Calculated properties

According to DFT-LDA, PtSeO4 (Cmcm) (at 7.5 GPa) has a volume of 10.6 Å³/atom.
At the SevenNet-l3i5 (machine-learned potential) level, hexagonal Mg5Na (P6/mmm, No. 191) shows a volume of 27.3 Å³/atom.